DFT results

Calculations on Nb$_2$TiN$_3$ in P$\bar{6}$m2, no. 187 with DFT-r2SCAN (remark: without LO-TO splitting) yield a top zone-centre optical mode of 624 cm-1. Calculations on cubic nickel diphosphide with PET-OMAD-S (machine-learned potential) (remark: without LO-TO splitting) yield a top zone-centre optical mode of 470 cm-1. With DFT-r2SCAN, we obtain for rocksalt scandium arsenide (remark: without LO-TO splitting) a top zone-centre optical mode of 232 cm-1. Calculations on rock-salt TaC in Fm-3m (at 4 GPa) with DFT-r2SCAN (remark: without LO-TO splitting) yield a top zone-centre optical mode of 552 cm-1.